Simulation summary

formula	space group	theory	result
Cd2Zn3Se5	R3m	r²SCAN	crystal density 5.400 g/cm3; mean distance to the closest neighbouring atom 2.503 Å; a-axis length 4.121 Å; c-axis length 51.17 Å; average of the 4 shortest interatomic distances from the Cd site 2.615 Å
Rb4RuO4	C2/m	r²SCAN	crystal density 4.404 g/cm3; mean distance to the closest neighbouring atom 2.296 Å; a-axis length 9.673 Å; b 6.481 Å; c-axis length 6.359 Å; conventional unit-cell parameter β 106.5 deg
hexagonal GaHf2O	#194	r²SCAN	crystal density 12.09 g/cm3; mean distance to the closest neighbouring atom 2.448 Å; a-axis length 3.070 Å; c-axis length 14.90 Å; average of the 6 shortest interatomic distances from the O site 2.311 Å
rhombohedral AgAuMgSr	#160	r²SCAN	crystal density 6.803 g/cm3; mean distance to the closest neighbouring atom 2.883 Å; a-axis length 4.704 Å; c-axis length 15.93 Å; average of the 14 shortest interatomic distances from the Sr site 3.555 Å